Simulation summary

Within PBEsol on r2SCAN+rVV10 geometries, a (110)-oriented rock-salt MgO/ZnO superlattice (3 and 1 cation planes in turn, stress-free, space group Pmmm, pseudocubic axes a ≤ b) (remark: not checked against measurements) is found to have an average magnesium Born charge along a of 2.02 e, an average Mg Born charge Z* parallel to b of 2.02 e, an average Born effective charge of Mg along the c axis of 1.98 e, an average zinc Born charge along a of 2.18 e, an average Zn Born charge Z* parallel to b of 2.18 e and an average Born effective charge of Zn along the c axis of 2.35 e.
a (111)-oriented rock-salt MgO/CaO superlattice (layers 3 and 1 cation planes thick, unstressed R-3m cell, pseudo-cubic axes ordered a ≤ b ≤ c) was studied in PBEsol on r2SCAN+rVV10 geometries (remark: not checked against measurements), where its average magnesium Born charge along a equals 2.04 e, its average Mg Born charge Z* parallel to b equals 2.04 e, its average Born effective charge of Mg along the c axis equals 2.04 e, its average calcium Born charge along a equals 2.27 e, its average Ca Born charge Z* parallel to b equals 2.27 e and its average Born effective charge of Ca along the c axis equals 2.27 e.